crystal & system & functional & formation enthalpy [eV] \\
\hline
cubic SrTiO$_3$ & neutral Ti-site vacancy (V$_\text{Ti}$), 35-atom cell, from the pure elements & PBEsol & 15.61 \\